First-principles data

compound; space group; functional; result
Sr3FeSb2O9; C2/m, #12; r²SCAN+U; "mean Sr Bader volume 16.4 Å³; mean Fe Bader volume 8.7 Å³; mean Sb Bader volume 8.6 Å³; mean O Bader volume 13.3 Å³"
Na2Mn(CO3)(PO4); P21/m; r²SCAN+U; "mean Na Bader volume 8.5 Å³; mean Mn Bader volume 8.4 Å³; mean C Bader volume 3.4 Å³; mean P Bader volume 2.8 Å³; mean O Bader volume 16.2 Å³"
C12H14N4O6Zn; P-1; r²SCAN+rVV10; "mean Zn Bader volume 9.1 Å³; mean C Bader volume 8.3 Å³; mean O Bader volume 16.3 Å³; mean N Bader volume 14.4 Å³; mean H Bader volume 5.0 Å³"
LaNiC; P42/mmc; r²SCAN; "mean La Bader volume 20.9 Å³; mean Ni Bader volume 17.5 Å³; mean C Bader volume 13.5 Å³"
Ca2NiAsO6; P21/m, #11; r²SCAN+U; "mean Ca Bader volume 10.9 Å³; mean Ni Bader volume 7.8 Å³; mean As Bader volume 5.9 Å³; mean O Bader volume 11.7 Å³"
BaAu2SnSi; P4/nmm; r²SCAN; "mean Ba Bader volume 24.9 Å³; mean Au Bader volume 25.8 Å³; mean Sn Bader volume 24.8 Å³; mean Si Bader volume 16.6 Å³"
CaLaPt2Si2; P-3m1; r²SCAN; "mean Ca Bader volume 13.6 Å³; mean La Bader volume 21.6 Å³; mean Pt Bader volume 29.7 Å³; mean Si Bader volume 17.8 Å³"
intermetallic MgBe13; Fm-3c, #226; r²SCAN; "mean Mg Bader volume 6.0 Å³; mean Be Bader volume 9.4 Å³"
intermetallic ScHf2Zr7; Immm, #71; r²SCAN; "mean Sc Bader volume 13.9 Å³; mean Hf Bader volume 27.6 Å³; mean Zr Bader volume 23.2 Å³"
Li4Au2InAl; P-4m2; r²SCAN; "mean Li Bader volume 3.6 Å³; mean Au Bader volume 36.6 Å³; mean In Bader volume 26.9 Å³; mean Al Bader volume 12.4 Å³"
Rb2KBiF6; Fm-3m; r²SCAN; "mean Rb Bader volume 30.6 Å³; mean K Bader volume 17.7 Å³; mean Bi Bader volume 17.0 Å³; mean F Bader volume 19.4 Å³"
erbium cobalt silicide (ErCo3Si2); Imma, #74; r²SCAN; "mean Er Bader volume 14.5 Å³; mean Co Bader volume 13.4 Å³; mean Si Bader volume 11.9 Å³"
barium protactinium zinc phosphide (BaPaZnP3); P21/m, #11; r²SCAN+rVV10; "mean Ba Bader volume 27.7 Å³; mean Pa Bader volume 20.2 Å³; mean Zn Bader volume 13.6 Å³; mean P Bader volume 30.9 Å³"
intermetallic YRhCuAu; Pmmm, #47; r²SCAN; "mean Y Bader volume 13.0 Å³; mean Rh Bader volume 19.2 Å³; mean Cu Bader volume 13.9 Å³; mean Au Bader volume 21.5 Å³"
intermetallic CoNi2Pt3; Cmmm, #65; r²SCAN; "mean Co Bader volume 9.8 Å³; mean Ni Bader volume 10.0 Å³; mean Pt Bader volume 16.5 Å³"
MgNb4Ru5; P4/mmm; r²SCAN; "mean Mg Bader volume 5.4 Å³; mean Nb Bader volume 13.1 Å³; mean Ru Bader volume 19.9 Å³"